Simulation summary

DFT-PBE gives the (11-20) face of Al6NiRu [P-6m2] (10.4-Å-thick slab) a work function of 4.7 eV. When Ag2F (P-3m1) is measured, a = 2.99, c = 5.71 Å (CdI2 type (C6)) and the density is 8.75 g/cm³ (293 K). DFT-PBEsol gives silver subfluoride (Ag2F) a lattice parameter along the a axis of 2.941 Å, a unit-cell edge length c of 5.735 Å, a calculated density of 9.070 g/cc, a mean distance to the closest neighbouring atom of 2.451 Å and a shortest nearest-neighbor distance of 2.451 Å. DFT-PBE predicts that Pb_Bi in a sheet of BiSbS3 (site fraction 1/4) has a ΔE_sub of 0.4 eV. HSE06@PBE gives the (010) face of baddeleyite-type NbNO (7.5-Å-thick slab) a conduction band minimum below the vacuum level of 1.9 eV. Experiment gives FeCo (Pm-3m) a saturation moment per atom of 2.5 μB (0 K). DFT-PBEsol gives FeCo [Cmmm] a magnetization M of 2.2 μB/atom. DFT-PBEsol gives a neutral C vacancy (next to 6 Hf) in Hf2TaC3 [P-3m1] (24-atom cell, from the pure elements) an E_form of 1.4 eV. DFT-PBE predicts that Al4Ni3 [C2/m] has a mean atomic volume of 14 Å3/atom. SevenNet-l3i5 (machine-learned potential) predicts that Al6Ca3SrO13 [R3m] has a G_Hill of 32.54 GPa, a Young's modulus (Voigt–Reuss–Hill average) of 86.85 GPa, a maximum zone-centre phonon frequency ω_max of the modelled cell of 840.0 1/cm and a ΔE_mix vs. I-43m Ca4Al6O13 and I-43m Sr4Al6O13 of 3.059 meV/atom. DFT-HSE06 gives a free-standing 2D crystal of 2H-WTe2 [P63/mmc] (number of layers: 1) a conduction band minimum below the vacuum level of 3.4 eV. DFT-r2SCAN gives the (001) face of Co3Ir2 [Immm] (12.9-Å-thick slab) a computed band-gap energy of 0.0 eV. DFT-PBE predicts that the (11-20) face of L11 CuPt [R-3m] (8.2-Å-thick slab) has a mean distance to the closest neighbouring atom of 2.611 Å, a vertical distance between the film's topmost and bottommost nuclei of 6.686 Å and a shortest nearest-neighbor distance of 2.587 Å. DFT-PBEsol predicts that Sr_Lu in LuYO3 [P-3m1] (site fraction 1/6) has a lattice parameter along the a axis of 3.621 Å, a unit-cell edge length c of 11.52 Å, a mean distance between the dopant and its 7 nearest neighbours of 2.514 Å and a relative change in mean atomic volume of 2.958 %.